* an adatom of O on free-standing monolayer SnS (puckered): HSE06 (remark: such sites, shapes and spins missed their lab check) O height above the top atomic layer in charge state -2 1.12 Å, Bader charge on O (q = -2) -1.30 e